compound; symmetry; system; method; remark; surface energy [J/m²]
Au5CuSn6(11-20) slab; P-31m; 7.4 Å film; DFT (r2SCAN); -; 0.68
Co4PdNi; Amm2; (110) surface, 5.4 Å film; DFT-PBEsol; -; 2.65
YPtP(11-20) slab; P-6m2; 8.2 Å film; WC; doubtful: it includes the strain energy of another functional's geometry; 1.56
Sc6RuGe2(10-10) slab; P-62m; 6.2 Å film; PET-MAD-S 1.6 (machine-learned potential); -; 1.31
MgTaRu2(1 1 0) slab; Fm-3m; 8.8 Å film; PET-OMAD-S (machine-learned potential); -; 2.38
AgAl3; P4/nmm; (001) surface, 15.8 Å film; DFT (r2SCAN); -; 1.17
InAu2Sb(1 0 0) slab; Pmmn; 6.5 Å film; DFT (LDA); doubtful: it includes the strain energy of another functional's geometry; 1.00
La5Ag4Cu(1 1 0) slab; P4/mmm; 5.2 Å film; hybrid DFT (HSE06); doubtful: it includes the strain energy of another functional's geometry; 0.79
Nb3W2Mo2(10-11) slab; R-3m; 7.7 Å film; r²SCAN+SOC; doubtful: it includes the strain energy of another functional's geometry; 3.40
Pd6ZnIn5(0 1 0) slab; C2/m; 20.5 Å film; MACE-MPA-0 (machine-learned potential); -; 0.64
SrRu2Ge2(0 1 0) slab; Fddd; 7.8 Å film; rMS-RPBEl; doubtful: it includes the strain energy of another functional's geometry; 1.59
Ca2Mg3Ag; P63/mmc; (10-10) surface, 15.8 Å film; PET-OMat-S (machine-learned potential); -; 0.61
Y6BiSe5(0 1 0) slab; C2/m; 18.4 Å film; DFT-PBEsol; -; 0.98
La3NiIn3Ge2(10-10) slab; P-62m; 12.9 Å film; optB88-vdW; doubtful: it includes the strain energy of another functional's geometry; 0.99
BaCuSi(1 0 0) slab; P4/nmm; 10.4 Å film; rev-vdW-DF2; doubtful: it includes the strain energy of another functional's geometry; 0.77
TaNi5(1 0 0) slab; C2/m; 7.6 Å film; PET-OMat-S (machine-learned potential); -; 2.37
BaRhPt2Ga4; R-3m; (10-10) surface, 3.7 Å film; MACE-MPA-0 (machine-learned potential); -; 0.89
Zr4CN(1 1 0) slab; I41md; 8.1 Å film; PET-OMat-S (machine-learned potential); -; 1.92
RuGeSi(0 0 1) slab; P4/nmm; 21.5 Å film; hybrid DFT (HSE06); doubtful: it includes the strain energy of another functional's geometry; 1.20
Ti3FeN(1 1 0) slab; Cmcm; 5.7 Å film; hybrid DFT (HSE06); doubtful: it includes the strain energy of another functional's geometry; 2.48
Sc4Te4Se; C2/m; (110) surface, 3.8 Å film; MACE-MPA-0 (machine-learned potential); -; 0.51
Cd6S2Se3Te(10-10) slab; P31m; 19.3 Å film; PBEsol+D3(BJ); doubtful: it includes the strain energy of another functional's geometry; 0.53
WNi3(0001) slab; P63/mmc; 8.4 Å film; DFT (LDA); doubtful: it includes the strain energy of another functional's geometry; 2.94
Zr3Ga3Al(0 0 1) slab; C2/m; 12.6 Å film; DFT (LDA); doubtful: it includes the strain energy of another functional's geometry; 2.18
Cs2IrClBr5(1 0 0) slab; I4mm; 3.7 Å film; r²SCAN+D3(BJ)-ATM; doubtful: it includes the strain energy of another functional's geometry; 0.19
Rb2KOCl(1 1 0) slab; Cmcm; 11.8 Å film; DFT-PBEsol; -; 0.25
SnC; R-3m; (11-20) surface, 5.3 Å film; DFT (LDA); doubtful: this method may have relaxed the cell to another structure than the given one; 0.90
HfNb2VN4(11-20) slab; P3m1; 7.4 Å film; DFT (r2SCAN); doubtful; 2.41
Ag3Te2(0 0 1) slab; P-421m; 15.4 Å film; PET-OMAD-S (machine-learned potential); -; 0.27
IrRh(1 0 0) slab; Pmmn; 12.1 Å film; SevenNet-l3i5 (machine-learned potential); -; 2.24
PbS2(1 1 0) slab; Pa-3; 9.7 Å film; hybrid DFT (HSE06); -; 0.24
Pt2PdB(1 0 0) slab; Cmcm; 8.4 Å film; DFT (r2SCAN); -; 1.75